1. SiO₂ on biaxially strained Si₀.₇₅Ge₀.₂₅(001) (in-plane lattice constant of Si), Si dangling bond (backed by two Si and one Ge, a model of the Pb1 centre) with added NH2 near the interface, at a depth of 1.0 Å in the Si₀.₇₅Ge₀.₂₅ from interface 1: HSE06 (remark: one site in one model; shallow levels aren't counted; a lower structure may be missing; the passivant also bonds to other atoms; its depth differs with its charge) charge state stable throughout the band gap of Si₀.₇₅Ge₀.₂₅ 0.00 e